First-principles data

Within DD-RSH-CAM, zinc-site phosphorus in MgZnSe2 (P-4m2, #115) (ordered alloy) is found to have a zero-phonon line energy E_ZPL for capture of a hole by the defect with charge 0 of 2.17 eV, a relaxation energy for hole capture in charge state 0 of 1.00 eV, a ⟨ħω⟩ (h⁺ capture, initial q = 0) of 17 meV, a lower bound on the HR factor for hole capture at charge 0 of 59.7, a classical activation barrier to radiationless hole capture at a centre of charge 0 of 0.34 eV and a luminescence band maximum for radiative capture of a hole by the defect with charge 0 of 1.17 eV.

Aluminum-site lead in YAl3N4 (Cm, #8) (alloy with ordered site occupancy, 2a crystallographic site with 4 adjacent nitrogen atoms, 1.96 Å away on average) was studied in DD-RSH-CAM (remark: a charge may not be stable; this method missed its lab check on levels), where its zero-phonon line energy E_ZPL for capture of a hole by the defect with charge 0 equals 2.52 eV, its relaxation energy for hole capture in charge state 0 equals 0.96 eV, its ⟨ħω⟩ (h⁺ capture, initial q = 0) equals 53 meV, its lower bound on the HR factor for hole capture at charge 0 equals 18.0, its classical activation barrier to radiationless hole capture at a centre of charge 0 equals 0.64 eV and its luminescence band maximum for radiative capture of a hole by the defect with charge 0 equals 1.57 eV.